Simulation summary

crystal  system  method  remark  C_Q (e²qQ/h) of ¹¹⁵In [MHz]  quadrupole asymmetry parameter η
amorphous InGaZnO_x (In/Ga/Zn molar ratio 1/4/1)  In atom (with a share of the trapped electrons; neighbours O at 2.08, 2.16, 2.35 and 2.42 Å; nearest metal Ga at 2.67 Å; 1.68 Å from the defect) at an O vacancy (charge 0; the missing O was bonded to 1 In and 1 Ga; nearest metals Ga at 1.6 Å, In at 1.7 Å, Ga at 2.8 Å, Zn at 3.0 Å and Ga at 3.7 Å)  LAK on r2SCAN geometries  such values missed their lab check, which had only other elements; a learned potential made the glass  -377  0.61